{"compound": "AlGaRu", "space_group": "Cmcm, #63", "method": "HSE06", "shear modulus (Hill average) [GPa]": 134.5, "Young's modulus (Hill average) [GPa]": 325.4, "Poisson's ratio (Hill average)": 0.210, "longitudinal speed of sound in a polycrystal [km/s]": 6.778, "transverse speed of sound in a polycrystal [km/s]": 4.109, "elastic Debye temperature [K]": 564.4}
{"compound": "Al₂C₂Ti₃V", "space_group": "P3m1, #156", "method": "PET-OMat-S (machine-learned potential)", "shear modulus (Hill average) [GPa]": 109.2, "Young's modulus (Hill average) [GPa]": 259.7, "elastic constant C11 [GPa]": 286.5, "elastic constant C12 [GPa]": 69.78, "elastic constant C13 [GPa]": 65.66, "elastic constant C33 [GPa]": 279.3}
{"compound": "Ge₃I₄SiTe₄", "space_group": "P1, #1", "method": "PET-MAD-S 1.6+D3(BJ) (machine-learned potential)", "shear modulus (Hill average) [GPa]": 9.56, "Young's modulus (Hill average) [GPa]": 23.89, "highest zone-centre vibration of the computed cell [cm⁻¹]": 407.8, "energy of mixing from SiTeI and GeTeI in the C2/m structure [meV/atom]": 0.390, "Poisson's ratio (Hill average)": 0.250}
{"compound": "AgBaBiSr", "space_group": "F4̄3m, #216", "method": "LDA", "shear modulus (Hill average) [GPa]": 18.99, "Young's modulus (Hill average) [GPa]": 48.79, "elastic constant C11 [GPa]": 63.59, "elastic constant C12 [GPa]": 24.90, "elastic constant C44 [GPa]": 18.75, "Poisson's ratio (Hill average)": 0.285}